Formula & System & Method & Length of the Si–C bond to the leaving group [Å] & Imaginary frequency magnitude [cm-1] \\
\hline
the second transition state in the aqueous cleavage of the Si-C bond of Si(OH)F2-CH2SiH3 (a cluster model of SiC or SiCO) by OH⁻ with N(CH3)4⁺ & 3 further explicit waters, etchant at 1 mol/L, its parts already together, associative path; at this point: Si-C breaks and H transfer & B3LYP-D4/C-PCM & 2.714 & 346 \\